First-principles data

sphalerite ZnTe; B3LYP; incompressibility: 41 GPa; vs expt.: bulk modulus = 52 GPa
NaVSi2O6 (C2/c); revPBE+D3 (remark: in its own antiferromagnetic order); net spin moment: 0.00 μ_B/atom